Zr5AsSb3 (P63/mcm) was studied in DFT (LDA), where its density equals 8.183 g/cm³, its mean distance to the nearest neighbour equals 2.801 Å, its lattice constant a equals 8.497 Å, its lattice constant c equals 5.818 Å and its mean distance from As to its 8 nearest neighbours equals 2.730 Å.
Within DFT (r2SCAN), Ni2Co6Si3Ge (Pm, no. 6) is found to have a density of 8.100 g/cm³, a mean distance to the nearest neighbour of 2.310 Å, a lattice constant a of 4.895 Å, a lattice constant b of 3.729 Å, a lattice constant c of 7.054 Å and a β of the conventional cell of 90.91 °.
lanthanum tantalate (P2/c, no. 13) was studied in DFT (PBE), where its density equals 7.554 g/cm³, its mean distance to the nearest neighbour equals 2.018 Å, its lattice constant a equals 5.343 Å, its lattice constant b equals 5.771 Å, its lattice constant c equals 5.511 Å and its β of the conventional cell equals 96.77 °.
Ni3ZnPt2 (C2/m) was studied in DFT (PBE), where its density equals 13.45 g/cm³, its mean distance to the nearest neighbour equals 2.605 Å, its lattice constant a equals 8.256 Å, its lattice constant b equals 3.778 Å, its lattice constant c equals 5.238 Å and its β of the conventional cell equals 107.3 °.